Calculated properties

| crystal | case | functional | remark | lg(r_net / s⁻¹) per site, competing pathways excluded, T = 150 °C | lg(r_net / s⁻¹) per site, competing pathways excluded, T = 250 °C | lg(r_net / s⁻¹) per site, competing pathways excluded, T = 350 °C | lg(r_net / s⁻¹) per site, competing pathways excluded, T = 450 °C |
|---|---|---|---|---|---|---|---|
| model SiOCH: methylated a-SiO2, 2.8 Si-CH3 nm⁻², 1.4 OH nm⁻² | reaction OH* + PhSH → SPh* + H2O (PhSH = benzenethiol), 1.45 nm² cell, gas at 10 Pa | transition-state theory on HSE06-D3(BJ)//r²SCAN+rVV10 | r2SCAN+rVV10 missed its lab check on sticking probabilities; one patch of a glass that a learned potential made; the slab may have a lower form | -12.6 | -10.4 | -8.9 | -7.8 |